Computed values

cubic MgO [Fm-3m, No. 225] | DFT (PBE) | TO phonon frequency at Γ: 365 cm⁻¹ [experiment: zone-centre TO phonon = 398 cm⁻¹ (300 K, absorption spectra)]
diamond-cubic Ge [Fd-3m] | BLYP | TO phonon frequency at Γ: 248 cm⁻¹ | ωLO(q → 0): 248 cm⁻¹ [experiment: zone-centre TO phonon = 298 cm⁻¹, zone-centre LO phonon = 9 THz (cubic)]
rock-salt SnTe | RPBE (remark: negative for an imaginary frequency, so the structure is unstable in this method) | TO phonon frequency at Γ: -55.2 cm⁻¹ [experiment: zone-centre TO phonon = 3.2 meV (rock salt, 4 K)]
cubic ZrO2 | MS2 | TO phonon frequency at Γ: 241 cm⁻¹ [experiment: zone-centre TO phonon = 354 cm⁻¹ (fluorite)]
rock-salt MnO [Fm-3m, No. 225] | LAK | TO phonon frequency at Γ: 232 cm⁻¹ [experiment: zone-centre TO phonon = 262 cm⁻¹ (main resonance of two-oscillator fit, IR reflectivity oscillator fit)]
B1 SrO | rVV10 | TO phonon frequency at Γ: 211 cm⁻¹ [experiment: zone-centre TO phonon = 227 cm⁻¹]
thiospinel ZnCr2S4 | r²SCAN+rVV10 (remark: the highest polar mode's) | TO phonon frequency at Γ: 376 cm⁻¹
rock-salt RbCl | MS2 | TO phonon frequency at Γ: 112 cm⁻¹ [experiment: zone-centre TO phonon = 116 cm⁻¹ (infrared reflectivity oscillator fit)]
zinc-blende GaAs [F-43m, No. 216] | BEEF-vdW | TO phonon frequency at Γ: 246 cm⁻¹ [experiment: zone-centre TO phonon = 268.9 cm⁻¹]
rock-salt YbS | DFT-LDA | TO phonon frequency at Γ: 254 cm⁻¹ [experiment: zone-centre TO phonon = 203 cm⁻¹ (77 K, IR)]
CsCl-type TlI [Pm-3m] | PBE+D3 | TO phonon frequency at Γ: 32.8 cm⁻¹ [experiment: zone-centre TO phonon = 53 cm⁻¹ (CsCl type, infrared absorption)]
brucite Mg(OH)2 [P-3m1, No. 164] | r2SCAN meta-GGA (remark: the highest polar mode's) | TO phonon frequency at Γ: 3839 cm⁻¹
anatase (TiO2) | RPBE (remark: the highest polar mode's) | TO phonon frequency at Γ: 377 cm⁻¹
rock-salt EuTe [Fm-3m, No. 225] | optB88-vdW | TO phonon frequency at Γ: 115 cm⁻¹ [experiment: zone-centre TO phonon = 111.7 cm⁻¹ (2 K, IR measurements)]
α-CsCl | r²SCAN0 | TO phonon frequency at Γ: 96.1 cm⁻¹ [experiment: zone-centre TO phonon = 99 cm⁻¹ (infrared reflectivity oscillator fit)]
spinel ZnCo2O4 | HSEsol (remark: the highest polar mode's) | TO phonon frequency at Γ: 709 cm⁻¹